Relaxed structures from a DFT study of Ge on Si's site at the C core of the basal 90° Shockley partial in SiC (P63mc)

They can include metastable forms and reference structures, such as a clean host or a free molecule. Learned potentials proposed many of the starting structures, and made any amorphous part.

The defect in the dipole's cell (C448GeSi447, charge -1, net moment 1 μB), relaxed in r2SCAN:
896
Lattice="19.5527 -20.1928 -1.5565 17.7566 20.1928 1.5522 0 0 12.3107" pbc="T T T"
C 8.885 -5.496 -0.055
Si 8.893 -2.388 -0.121
C 17.577 -17.965 -0.012
Si 19.369 -17.343 -0.006
C 19.455 -15.449 -0.008
Si 15.94 -14.793 -0.01
Si 21.245 -14.825 -0.008
C 15.971 -12.903 -0.011
C 21.284 -12.922 -0.011
Si 14.207 -12.271 -0.012
Si 19.513 -12.288 -0.011
Si 24.855 -12.313 -0.018
C 14.205 -10.399 -0.014
C 19.522 -10.396 -0.012
C 24.866 -10.399 -0.014
Si 12.429 -9.784 -0.015
Si 17.743 -9.763 -0.013
Si 23.085 -9.757 -0.013
Si 28.434 -9.762 -0.016
C 12.411 -7.911 -0.02
C 17.722 -7.872 -0.013
C 23.077 -7.845 -0.011
C 28.442 -7.831 -0.01
Si 8.883 -7.343 -0.032
Si 14.169 -7.274 -0.015
Si 19.49 -7.24 -0.013
Si 24.859 -7.199 -0.01
Si 30.234 -7.206 -0.017
C 14.127 -5.4 -0.015
C 19.438 -5.351 -0.013
C 24.831 -5.286 -0.006
C 30.26 -5.288 -0.021
Si 5.406 -4.814 -0.012
Si 10.635 -4.846 -0.03
Si 15.871 -4.743 -0.014
Si 21.202 -4.706 -0.013
Si 32.08 -4.689 -0.011
Si 26.619 -4.619 0.029
C 10.621 -3.002 -0.033
C 5.483 -2.93 -0.004
C 15.773 -2.855 -0.01
C 21.09 -2.811 -0.016
C 32.161 -2.783 -0.016
Si 3.785 -2.24 0.021
Si 13.979 -2.245 -0.015
Si 19.269 -2.198 -0.013
Si 24.644 -2.116 0.008
Si 30.374 -2.107 -0.029
C 13.788 -0.364 0.015
C 19.066 -0.313 -0.01
C 36.006 -0.304 -0.003
C 26.566 -2.684 0.089
C 4.04 -0.35 0.082
Si 5.932 0.227 0.131
Si 27.173 0.539 0.367
Si 9.333 0.205 1.293
C 8.044 -3.067 1.417
Si 25.083 0.534 1.4
C 8.962 2.104 1.45
C 20.227 -17.98 1.537
C 22.119 -15.467 1.533
C 16.806 -15.431 1.528
Si 23.922 -14.854 1.527
Si 18.585 -14.807 1.529
C 13.327 -12.88 1.527
C 18.623 -12.911 1.527
C 23.954 -12.94 1.524
Si 16.857 -12.279 1.526
Si 22.18 -12.297 1.527
C 11.55 -10.408 1.525
C 16.86 -10.396 1.525
C 22.192 -10.395 1.527
C 27.54 -10.409 1.523
Si 9.773 -9.803 1.524
Si 15.084 -9.772 1.525
Si 20.409 -9.762 1.527
Si 25.761 -9.756 1.525
C 9.763 -7.941 1.514
C 15.063 -7.89 1.522
C 20.393 -7.862 1.526
C 25.763 -7.832 1.528
Si 11.525 -7.311 1.521
Si 16.823 -7.253 1.525
Si 22.168 -7.226 1.527
Si 27.549 -7.189 1.534
C 6.245 -5.469 1.526
C 11.5 -5.449 1.519
C 16.773 -5.369 1.525
C 22.121 -5.331 1.527
C 27.557 -5.268 1.545
Si 8.019 -4.894 1.48
Si 13.234 -4.775 1.521
Si 18.526 -4.725 1.526
Si 23.893 -4.676 1.531
Si 29.384 -4.656 1.532
C 13.154 -2.888 1.527
C 18.415 -2.832 1.526
C 23.779 -2.782 1.532
C 29.454 -2.758 1.532
Si 11.371 -2.292 1.511
Si 16.608 -2.214 1.529
Si 21.942 -2.175 1.527
Si 33.115 -2.173 1.528
C 16.401 -0.33 1.547
C 21.701 -0.293 1.524
C 33.357 -0.28 1.501
Si 19.901 0.328 1.532
Si 35.159 0.336 1.526
Si 29.925 0.396 1.523
C 14.396 2.179 1.544
C 19.732 2.22 1.534
C 24.916 2.386 1.548
Si 10.755 2.749 1.525
Si 16.16 2.82 1.538
Si 21.474 2.865 1.534
Si 31.858 2.896 1.544
C 5.249 4.693 1.542
C 10.69 4.659 1.528
C 16.073 4.713 1.536
C 21.401 4.749 1.541
C 31.922 4.781 1.543
Si 7.059 5.302 1.514
Si 12.471 5.313 1.533
Si 17.841 5.354 1.538
Si 23.15 5.404 1.549
Si 28.428 5.46 1.547
C 7.078 7.228 1.529
C 12.445 7.227 1.537
C 17.801 7.25 1.541
C 23.121 7.282 1.546
C 28.428 7.324 1.542
Si 10.655 7.854 1.537
Si 16.014 7.869 1.54
Si 21.343 7.886 1.543
Si 26.653 7.918 1.548
C 10.659 9.774 1.541
C 16.007 9.764 1.543
C 21.329 9.763 1.542
C 26.645 9.777 1.539
Si 14.23 10.402 1.543
Si 19.558 10.395 1.543
Si 24.869 10.385 1.541
C 14.251 12.309 1.547
C 19.57 12.285 1.546
C 24.866 12.251 1.539
Si 16.039 12.929 1.547
Si 21.346 12.898 1.545
C 21.385 14.778 1.548
C 2.881 -2.874 1.551
Si 6.363 -2.367 1.551
Si 27.662 -2.093 1.606
C 11.13 -0.415 1.565
C 1.336 -0.318 1.557
Si 3.146 0.299 1.576
Si 14.57 0.282 1.561
C 3.347 2.192 1.559
C 30.084 2.289 1.557
Si 5.179 2.788 1.556
Si 26.666 2.993 1.599
C 26.668 4.847 1.572
C 16.093 14.823 1.551
Si 17.889 15.449 1.553
C 17.999 17.345 1.56
Si 16.253 17.994 1.555
C 28.156 -0.238 1.736
C 6.726 -0.534 1.797
C 8.253 -0.539 2.568
Si 8.794 -2.366 2.935
C 8.876 -5.492 3.035
Si 10.612 -4.827 3.047
Si 24.686 -2.12 3.041
C 24.418 -0.237 2.996
C 30.817 -0.248 3.014
Si 22.562 0.36 3.042
Si 7.942 2.72 2.991
C 7.953 4.644 3.036
C 17.571 -17.963 3.067
Si 19.364 -17.341 3.072
C 19.451 -15.447 3.069
Si 15.95 -14.78 3.068
Si 21.242 -14.823 3.069
C 15.978 -12.895 3.067
C 21.282 -12.92 3.066
Si 14.209 -12.273 3.067
Si 19.512 -12.287 3.067
Si 24.856 -12.313 3.06
C 14.207 -10.401 3.065
C 19.521 -10.395 3.066
C 24.868 -10.4 3.064
Si 12.431 -9.789 3.062
Si 17.742 -9.765 3.065
Si 23.086 -9.757 3.065
Si 28.433 -9.762 3.064
C 12.416 -7.921 3.055
C 17.72 -7.873 3.064
C 23.078 -7.846 3.066
C 28.442 -7.831 3.073
Si 8.883 -7.344 3.053
Si 14.171 -7.277 3.058
Si 19.489 -7.241 3.065
Si 24.86 -7.201 3.067
Si 30.234 -7.206 3.075
C 14.13 -5.402 3.056
C 19.436 -5.352 3.065
C 24.833 -5.29 3.066
C 30.261 -5.289 3.083
Si 5.403 -4.823 3.075
Si 15.871 -4.742 3.062
Si 21.2 -4.708 3.065
Si 32.086 -4.697 3.075
Si 26.623 -4.621 3.074
C 5.481 -2.947 3.094
C 10.566 -2.938 3.052
C 15.768 -2.851 3.066
C 21.084 -2.816 3.065
C 32.18 -2.802 3.079
C 26.574 -2.688 3.077
Si 3.776 -2.25 3.092
Si 13.971 -2.244 3.069
Si 19.266 -2.199 3.065
Si 30.411 -2.111 3.069
C 3.959 -0.352 3.122
C 13.702 -0.364 3.12
C 19.056 -0.315 3.063
C 35.994 -0.302 3.078
Si 0.498 0.32 3.098
Si 17.255 0.311 3.071
Si 32.561 0.362 3.052
C 6.064 2.128 3.082
C 11.667 2.12 3.087
C 17.081 2.205 3.072
C 22.361 2.246 3.075
C 32.709 2.256 3.077
C 27.529 2.378 3.146
Si 2.486 2.828 3.099
Si 13.457 2.779 3.08
Si 18.832 2.843 3.071
Si 24.075 2.93 3.097
Si 34.484 2.872 3.078
Si 29.278 3.001 3.092
C 13.38 4.681 3.074
C 18.746 4.731 3.076
C 24.035 4.801 3.098
C 29.302 4.852 3.082
Si 9.761 5.276 3.063
Si 15.159 5.333 3.076
Si 20.504 5.373 3.079
Si 25.786 5.446 3.105
Si 31.072 5.439 3.082
C 9.759 7.209 3.074
C 15.124 7.239 3.079
C 20.466 7.262 3.081
C 25.772 7.311 3.09
Si 7.979 7.86 3.071
Si 13.334 7.859 3.078
Si 18.685 7.877 3.079
Si 23.996 7.904 3.085
Si 29.312 7.922 3.081
C 13.333 9.767 3.082
C 18.672 9.764 3.081
C 23.984 9.769 3.08
Si 11.554 10.419 3.081
Si 16.899 10.398 3.082
Si 22.21 10.388 3.082
C 11.568 12.344 3.084
C 16.917 12.297 3.085
C 22.212 12.265 3.083
Si 18.698 12.917 3.086
Si 23.986 12.863 3.078
Si 13.366 12.951 3.084
C 18.749 14.806 3.09
C 13.41 14.852 3.086
Si 20.536 15.426 3.091
Si 15.22 15.467 3.089
C 15.324 17.365 3.091
Si 18.907 17.978 3.1
Si 5.756 0.234 3.172
Si 11.815 0.217 3.156
Si 27.877 0.566 3.44
Si 8.318 0.205 4.342
C 8.048 -3.015 4.522
Si 29.969 0.541 4.472
C 8.792 2.078 4.522
C 20.224 -17.978 4.61
Si 22.033 -17.359 4.615
C 22.117 -15.463 4.607
C 16.804 -15.433 4.607
Si 18.584 -14.809 4.609
Si 23.919 -14.85 4.602
C 13.324 -12.888 4.606
C 18.623 -12.912 4.607
C 23.953 -12.938 4.599
Si 16.858 -12.279 4.606
Si 22.179 -12.296 4.604
C 11.552 -10.409 4.602
C 16.86 -10.396 4.605
C 22.192 -10.394 4.604
C 27.539 -10.41 4.6
Si 9.774 -9.808 4.601
Si 15.084 -9.771 4.603
Si 20.41 -9.761 4.604
Si 25.761 -9.755 4.603
C 9.766 -7.949 4.589
C 15.062 -7.888 4.6
C 20.394 -7.86 4.604
C 25.761 -7.831 4.606
Si 11.527 -7.319 4.589
Si 16.823 -7.253 4.602
Si 22.171 -7.223 4.604
Si 27.544 -7.18 4.612
C 6.252 -5.468 4.606
C 11.505 -5.458 4.58
C 16.772 -5.37 4.602
C 22.128 -5.326 4.604
C 27.535 -5.244 4.624
Si 8.018 -4.872 4.569
Si 13.245 -4.793 4.597
Si 18.526 -4.725 4.603
Si 23.905 -4.67 4.603
Si 29.339 -4.605 4.608
C 2.881 -2.868 4.631
C 13.179 -2.915 4.602
C 18.415 -2.833 4.604
C 23.814 -2.767 4.595
C 29.337 -2.63 4.605
Si 11.407 -2.364 4.617
Si 6.368 -2.303 4.628
Si 16.612 -2.215 4.604
Si 21.955 -2.173 4.596
Si 33.125 -2.174 4.61
C 1.349 -0.318 4.647
C 16.417 -0.33 4.607
C 21.705 -0.293 4.571
C 33.356 -0.281 4.607
Si 14.602 0.287 4.617
Si 19.905 0.328 4.589
Si 35.154 0.338 4.619
Si 25.124 0.387 4.596
C 3.363 2.188 4.642
C 14.409 2.182 4.609
C 19.731 2.22 4.607
C 24.962 2.285 4.629
C 30.141 2.392 4.621
Si 10.687 2.678 4.597
Si 5.202 2.779 4.639
Si 16.169 2.824 4.61
Si 21.469 2.865 4.611
Si 31.892 2.938 4.618
C 10.656 4.619 4.607
C 5.255 4.687 4.622
C 16.078 4.715 4.613
C 21.399 4.751 4.617
C 26.666 4.834 4.648
C 31.941 4.81 4.619
Si 7.065 5.292 4.595
Si 12.454 5.293 4.611
Si 17.844 5.356 4.615
Si 23.144 5.417 4.625
Si 28.428 5.449 4.63
C 7.08 7.222 4.607
C 12.437 7.216 4.615
C 17.802 7.252 4.618
C 23.117 7.29 4.623
C 28.428 7.317 4.622
Si 10.653 7.853 4.613
Si 16.015 7.869 4.617
Si 21.341 7.89 4.621
Si 26.653 7.916 4.626
C 10.658 9.773 4.618
C 16.008 9.765 4.62
C 21.327 9.765 4.621
C 26.645 9.774 4.617
Si 14.23 10.404 4.619
Si 19.557 10.395 4.621
Si 24.869 10.384 4.619
C 14.25 12.312 4.623
C 19.568 12.284 4.624
C 24.865 12.251 4.616
Si 16.039 12.93 4.624
Si 21.344 12.895 4.623
C 16.092 14.824 4.627
C 21.382 14.774 4.628
Si 17.889 15.45 4.63
C 17.997 17.348 4.637
Si 16.249 17.994 4.633
Si 27.382 -2.065 4.672
C 6.569 -0.406 4.724
Si 3.172 0.296 4.677
Si 26.671 2.974 4.673
C 11.018 -0.535 4.817
C 26.899 -0.232 4.797
C 9.475 -0.559 5.541
Si 8.972 -2.389 5.989
C 17.576 -17.965 6.144
Si 19.368 -17.342 6.15
C 19.454 -15.449 6.148
Si 15.94 -14.793 6.145
Si 21.244 -14.825 6.148
C 15.971 -12.904 6.144
C 21.284 -12.921 6.144
Si 14.207 -12.272 6.143
Si 19.513 -12.287 6.144
Si 24.854 -12.313 6.138
C 14.206 -10.4 6.141
C 19.521 -10.395 6.143
C 24.866 -10.399 6.142
Si 12.43 -9.787 6.141
Si 17.743 -9.764 6.142
Si 23.085 -9.757 6.143
Si 28.434 -9.761 6.14
C 12.412 -7.915 6.136
C 17.721 -7.872 6.141
C 23.077 -7.845 6.144
C 28.442 -7.831 6.146
Si 8.883 -7.354 6.125
Si 14.171 -7.278 6.14
Si 19.49 -7.24 6.142
Si 24.859 -7.199 6.145
Si 30.234 -7.206 6.138
C 8.888 -5.508 6.101
C 14.13 -5.404 6.14
C 19.439 -5.351 6.141
C 24.831 -5.286 6.149
C 30.26 -5.288 6.134
Si 10.643 -4.886 6.136
Si 5.405 -4.814 6.144
Si 15.874 -4.746 6.142
Si 21.203 -4.707 6.141
Si 32.08 -4.689 6.144
C 10.652 -3.059 6.141
C 15.778 -2.856 6.144
C 21.092 -2.812 6.137
C 32.161 -2.783 6.14
Si 13.99 -2.251 6.146
Si 19.272 -2.198 6.139
Si 30.374 -2.107 6.126
C 19.076 -0.313 6.137
C 24.24 -0.262 6.1
C 30.64 -0.215 6.079
Si 17.265 0.312 6.143
Si 22.496 0.35 6.123
Si 32.494 0.372 6.125
C 11.699 2.121 6.122
C 17.084 2.205 6.147
C 22.351 2.245 6.146
Si 7.958 2.716 6.108
Si 13.475 2.793 6.139
Si 18.835 2.841 6.149
C 7.959 4.643 6.133
C 13.388 4.69 6.148
Si 9.762 5.28 6.144
Si 7.979 7.86 6.149
Si 26.619 -4.619 6.185
C 5.481 -2.93 6.152
C 26.566 -2.684 6.244
Si 3.782 -2.24 6.176
Si 24.645 -2.116 6.164
C 13.802 -0.363 6.156
C 4.038 -0.347 6.238
C 36.002 -0.304 6.151
Si 11.999 0.224 6.196
Si 0.489 0.322 6.17
C 6.095 2.14 6.197
C 32.697 2.258 6.156
C 27.517 2.355 6.225
Si 24.069 2.934 6.151
Si 29.27 2.949 6.175
Si 34.48 2.869 6.16
C 18.748 4.73 6.154
C 24.032 4.803 6.157
C 29.295 4.821 6.168
Si 15.164 5.338 6.151
Si 20.505 5.373 6.157
Si 25.785 5.444 6.179
Si 31.065 5.427 6.16
C 9.76 7.211 6.15
C 15.127 7.241 6.155
C 20.466 7.261 6.159
C 25.772 7.31 6.167
Si 13.336 7.859 6.153
Si 18.685 7.878 6.158
Si 23.995 7.903 6.163
Si 29.312 7.923 6.159
C 13.335 9.766 6.156
C 18.672 9.764 6.159
C 23.984 9.768 6.159
Si 11.556 10.414 6.157
Si 16.899 10.399 6.159
Si 22.211 10.389 6.16
C 11.574 12.333 6.162
C 16.917 12.297 6.162
C 22.215 12.266 6.161
Si 13.368 12.948 6.164
Si 18.698 12.918 6.163
Si 23.99 12.863 6.158
C 13.415 14.848 6.168
C 18.748 14.807 6.168
Si 20.535 15.428 6.169
Si 15.222 15.466 6.167
C 15.33 17.364 6.171
Si 18.906 17.979 6.181
Si 5.922 0.24 6.305
Si 27.172 0.539 6.523
Si 9.427 0.194 7.394
C 8.067 -3.031 7.535
Si 8.028 -4.877 7.622
Si 25.083 0.534 7.556
C 8.979 2.09 7.585
C 20.227 -17.981 7.692
C 22.119 -15.467 7.689
C 16.806 -15.431 7.684
Si 23.922 -14.854 7.683
Si 18.585 -14.808 7.685
C 13.327 -12.881 7.683
C 18.624 -12.912 7.683
C 23.954 -12.94 7.68
Si 16.858 -12.279 7.682
Si 22.18 -12.297 7.683
C 11.551 -10.409 7.682
C 16.861 -10.397 7.681
C 22.192 -10.395 7.682
C 27.54 -10.407 7.678
Si 9.773 -9.805 7.681
Si 15.085 -9.773 7.681
Si 20.409 -9.762 7.682
Si 25.761 -9.755 7.68
C 9.765 -7.943 7.671
C 15.063 -7.891 7.678
C 20.392 -7.862 7.682
C 25.762 -7.832 7.684
Si 11.529 -7.32 7.682
Si 16.824 -7.254 7.68
Si 22.168 -7.226 7.682
Si 27.549 -7.188 7.689
C 6.253 -5.46 7.678
C 11.509 -5.463 7.684
C 16.775 -5.371 7.68
C 22.121 -5.331 7.682
C 27.557 -5.268 7.701
Si 13.242 -4.782 7.68
Si 18.529 -4.726 7.68
Si 23.893 -4.676 7.686
Si 29.384 -4.656 7.687
C 2.876 -2.875 7.702
C 13.174 -2.896 7.685
C 18.422 -2.834 7.679
C 23.779 -2.782 7.687
C 29.454 -2.758 7.688
Si 6.37 -2.36 7.695
Si 11.4 -2.309 7.673
Si 16.62 -2.216 7.683
Si 21.942 -2.176 7.682
Si 33.114 -2.173 7.684
C 11.193 -0.426 7.714
C 1.327 -0.318 7.708
C 16.435 -0.33 7.682
C 21.701 -0.293 7.679
C 33.356 -0.28 7.657
Si 3.132 0.302 7.726
Si 14.626 0.287 7.695
Si 19.902 0.327 7.686
Si 35.157 0.337 7.682
Si 29.926 0.395 7.679
C 3.343 2.195 7.71
C 14.411 2.183 7.679
C 19.732 2.22 7.689
C 30.084 2.289 7.713
C 24.915 2.386 7.703
Si 5.174 2.797 7.706
Si 10.772 2.753 7.654
Si 16.17 2.825 7.685
Si 21.474 2.865 7.69
Si 31.858 2.895 7.7
C 5.246 4.699 7.695
C 10.693 4.661 7.681
C 16.078 4.717 7.69
C 21.401 4.749 7.697
C 26.668 4.847 7.727
C 31.922 4.781 7.699
Si 7.059 5.301 7.671
Si 12.474 5.316 7.689
Si 17.844 5.357 7.693
Si 23.15 5.404 7.704
Si 28.428 5.46 7.703
C 7.078 7.228 7.685
C 12.446 7.229 7.693
C 17.802 7.252 7.696
C 23.121 7.282 7.702
C 28.428 7.324 7.697
Si 10.656 7.855 7.69
Si 16.016 7.87 7.695
Si 21.344 7.887 7.699
Si 26.653 7.917 7.703
C 10.659 9.775 7.695
C 16.008 9.766 7.697
C 21.329 9.764 7.698
C 26.645 9.775 7.695
Si 14.23 10.402 7.697
Si 19.558 10.395 7.699
Si 24.868 10.383 7.697
C 24.865 12.248 7.694
C 14.25 12.309 7.701
C 19.57 12.285 7.701
Si 16.039 12.929 7.702
Si 21.346 12.897 7.7
C 16.092 14.823 7.706
C 21.384 14.777 7.704
Si 17.888 15.449 7.708
C 17.996 17.344 7.715
Si 16.251 17.994 7.71
Si 27.662 -2.093 7.761
Si 26.665 2.992 7.755
C 6.745 -0.526 7.929
C 28.156 -0.238 7.891
C 8.287 -0.536 8.664
Si 8.81 -2.358 9.081
Si 7.931 2.698 9.137
C 17.572 -17.964 9.223
Si 19.365 -17.342 9.228
C 19.452 -15.448 9.225
Si 15.95 -14.78 9.223
Si 21.242 -14.824 9.225
C 15.978 -12.896 9.222
C 21.283 -12.921 9.222
Si 14.209 -12.273 9.223
Si 19.512 -12.288 9.222
Si 24.858 -12.315 9.216
C 14.207 -10.402 9.221
C 19.521 -10.396 9.221
C 24.868 -10.4 9.219
Si 12.432 -9.789 9.22
Si 17.742 -9.765 9.221
Si 23.086 -9.758 9.221
Si 28.433 -9.761 9.22
C 12.418 -7.922 9.216
C 17.721 -7.873 9.22
C 23.077 -7.846 9.221
C 28.442 -7.83 9.229
Si 8.883 -7.336 9.205
Si 14.173 -7.277 9.216
Si 19.489 -7.241 9.22
Si 24.859 -7.2 9.222
Si 30.234 -7.206 9.23
C 8.877 -5.48 9.183
C 14.135 -5.404 9.214
C 19.437 -5.353 9.221
C 24.833 -5.29 9.222
C 30.262 -5.288 9.239
Si 5.404 -4.82 9.226
Si 10.617 -4.82 9.205
Si 15.876 -4.744 9.219
Si 21.201 -4.709 9.221
Si 32.086 -4.697 9.23
Si 26.622 -4.621 9.229
C 5.48 -2.947 9.233
C 10.572 -2.937 9.197
C 15.784 -2.856 9.22
C 21.085 -2.817 9.22
C 32.18 -2.802 9.235
C 26.574 -2.688 9.232
Si 3.775 -2.249 9.239
Si 13.995 -2.241 9.225
Si 19.268 -2.2 9.222
Si 24.685 -2.12 9.196
Si 30.412 -2.111 9.225
C 13.804 -0.359 9.223
C 19.058 -0.316 9.219
C 35.993 -0.302 9.233
C 24.416 -0.237 9.152
C 30.818 -0.248 9.17
Si 17.258 0.31 9.227
Si 22.559 0.359 9.199
Si 32.561 0.361 9.208
C 6.051 2.13 9.223
C 11.727 2.11 9.162
C 17.079 2.205 9.227
C 22.359 2.246 9.231
C 32.71 2.256 9.232
Si 13.481 2.789 9.221
Si 18.83 2.842 9.227
Si 34.485 2.872 9.234
Si 29.278 3.001 9.247
C 7.957 4.632 9.188
C 13.389 4.689 9.228
C 18.747 4.731 9.231
C 29.302 4.852 9.237
Si 9.761 5.284 9.215
Si 15.164 5.338 9.231
Si 20.504 5.373 9.234
Si 31.072 5.439 9.237
C 9.757 7.215 9.225
C 15.127 7.242 9.233
C 20.466 7.262 9.236
C 25.772 7.311 9.246
Si 7.979 7.862 9.226
Si 13.336 7.862 9.234
Si 18.685 7.878 9.235
Si 23.996 7.904 9.241
Si 29.312 7.922 9.237
C 13.333 9.77 9.236
C 18.672 9.765 9.237
C 23.984 9.769 9.237
Si 11.554 10.419 9.236
Si 16.899 10.399 9.237
Si 22.211 10.39 9.237
C 11.568 12.344 9.24
C 16.917 12.297 9.24
C 22.215 12.268 9.238
Si 18.698 12.917 9.241
Si 23.99 12.868 9.233
Si 13.366 12.951 9.239
C 18.748 14.806 9.245
C 13.409 14.852 9.241
Si 20.534 15.425 9.245
Si 15.22 15.467 9.244
C 15.323 17.365 9.246
C 3.945 -0.352 9.259
Si 5.739 0.239 9.297
Si 11.954 0.217 9.261
Si 0.497 0.32 9.253
C 27.529 2.378 9.302
Si 2.485 2.828 9.254
Si 24.074 2.929 9.253
C 24.034 4.8 9.254
Si 25.785 5.446 9.261
Si 18.903 17.978 9.254
Si 27.877 0.566 9.596
Si 8.312 0.172 10.524
Si 29.969 0.542 10.628
C 9.766 -7.942 10.743
Si 11.526 -7.309 10.746
C 11.504 -5.447 10.738
Si 8.015 -4.861 10.718
C 8.04 -3.007 10.665
Si 11.401 -2.285 10.748
C 21.701 -0.293 10.729
Si 19.898 0.327 10.749
C 8.726 2.042 10.679
Ge 10.68 2.644 10.743
Si 7.068 5.285 10.749
C 20.227 -17.979 10.766
Si 22.037 -17.363 10.772
C 22.119 -15.466 10.763
C 16.804 -15.433 10.763
Si 23.922 -14.854 10.757
Si 18.585 -14.809 10.764
C 13.324 -12.887 10.762
C 18.623 -12.912 10.762
C 23.954 -12.94 10.755
Si 16.858 -12.279 10.762
Si 22.18 -12.297 10.759
C 11.55 -10.408 10.758
C 16.86 -10.396 10.761
C 22.192 -10.395 10.76
C 27.539 -10.409 10.755
Si 9.774 -9.803 10.755
Si 15.084 -9.77 10.759
Si 20.41 -9.761 10.76
Si 25.761 -9.755 10.758
C 15.062 -7.888 10.757
C 20.394 -7.86 10.759
C 25.761 -7.83 10.762
Si 16.824 -7.253 10.758
Si 22.171 -7.223 10.76
Si 27.544 -7.179 10.767
C 6.251 -5.464 10.759
C 16.773 -5.371 10.759
C 22.127 -5.326 10.76
C 27.535 -5.244 10.779
Si 13.245 -4.78 10.751
Si 18.526 -4.725 10.76
Si 23.905 -4.669 10.759
Si 29.339 -4.605 10.764
C 2.884 -2.868 10.784
C 13.176 -2.912 10.751
C 18.417 -2.834 10.761
C 23.813 -2.767 10.751
C 29.337 -2.63 10.76
Si 6.357 -2.296 10.767
Si 16.614 -2.216 10.763
Si 21.953 -2.173 10.753
Si 33.126 -2.174 10.766
Si 27.382 -2.064 10.827
C 11.268 -0.472 10.78
C 6.515 -0.407 10.821
C 1.351 -0.319 10.8
C 16.422 -0.331 10.769
C 33.357 -0.281 10.763
Si 3.175 0.292 10.828
Si 14.605 0.281 10.775
Si 35.156 0.337 10.775
Si 25.123 0.387 10.751
C 3.363 2.185 10.796
C 14.405 2.181 10.767
C 19.726 2.22 10.765
C 24.962 2.285 10.784
C 30.142 2.392 10.776
Si 5.202 2.772 10.792
Si 16.165 2.822 10.767
Si 21.466 2.864 10.767
Si 31.892 2.938 10.773
Si 26.671 2.974 10.829
C 5.256 4.683 10.777
C 10.659 4.675 10.758
C 16.078 4.715 10.769
C 21.398 4.75 10.773
C 26.665 4.834 10.803
C 31.942 4.81 10.774
Si 12.459 5.303 10.765
Si 17.844 5.355 10.771
Si 23.143 5.416 10.78
Si 28.428 5.45 10.786
C 7.082 7.219 10.761
C 12.441 7.224 10.77
C 17.803 7.251 10.773
C 23.117 7.29 10.779
C 28.428 7.317 10.778
Si 10.654 7.853 10.768
Si 16.016 7.87 10.773
Si 21.341 7.89 10.776
Si 26.653 7.916 10.782
C 10.658 9.774 10.773
C 16.008 9.766 10.775
C 21.327 9.766 10.776
C 26.645 9.775 10.773
Si 14.23 10.405 10.775
Si 19.557 10.396 10.777
Si 24.869 10.386 10.774
C 14.25 12.312 10.778
C 19.569 12.285 10.779
C 24.866 12.254 10.771
Si 16.039 12.93 10.779
Si 21.345 12.897 10.778
C 16.092 14.824 10.782
C 21.382 14.775 10.781
Si 17.889 15.45 10.785
C 17.997 17.348 10.792
Si 16.249 17.994 10.788
C 26.898 -0.232 10.952
C 8.974 -0.579 12.013
C 30.64 -0.215 12.234
C 24.239 -0.262 12.255
Si 11.952 0.212 12.311
Si 0.495 0.321 12.327
Si 17.248 0.31 12.311
Si 22.495 0.35 12.279
Si 32.495 0.372 12.281
C 11.721 2.107 12.344
C 17.075 2.204 12.309
C 22.351 2.245 12.302
C 32.698 2.258 12.311
Si 7.942 2.705 12.271
Si 13.474 2.787 12.306
Si 18.829 2.84 12.307
Si 24.069 2.934 12.306
Si 29.27 2.949 12.33
Si 34.481 2.869 12.315
C 7.96 4.638 12.287
C 13.386 4.688 12.304
C 18.746 4.729 12.31
C 24.031 4.802 12.312
C 29.295 4.821 12.323
Si 9.761 5.286 12.3
Si 15.162 5.336 12.306
Si 20.504 5.372 12.313
Si 25.785 5.444 12.335
Si 31.065 5.428 12.315
C 9.758 7.216 12.309
C 15.127 7.241 12.31
C 20.465 7.261 12.314
C 25.771 7.31 12.322
Si 7.979 7.862 12.304
Si 13.336 7.86 12.309
Si 18.685 7.877 12.313
Si 23.995 7.904 12.318
Si 29.312 7.924 12.315
C 13.335 9.767 12.313
C 18.672 9.764 12.315
C 23.984 9.769 12.314
Si 11.556 10.414 12.313
Si 16.898 10.399 12.315
Si 22.211 10.39 12.315
C 11.574 12.333 12.318
C 16.917 12.297 12.318
C 22.215 12.268 12.316
Si 13.368 12.948 12.319
Si 18.698 12.918 12.318
Si 23.99 12.867 12.312
C 13.415 14.848 12.323
C 18.749 14.807 12.323
Si 20.537 15.429 12.324
Si 15.223 15.466 12.323
C 15.331 17.364 12.327
Si 18.909 17.979 12.335
C 6.089 2.13 12.355
C 27.517 2.355 12.38
